Simulation summary

When BaSr$_2$CaSb$_2$O [I4mm] is calculated with r²SCAN, the powder d is 11.6 pm/V, the largest d with pump and harmonic polarised alike is 16.8 pm/V and the Miller ratio is 0.042 pm/V.